Simulation summary

C4H6N4O4 (R-3), at 6 GPa / HSE06+D3(BJ) / calculated E_gap 4.04 eV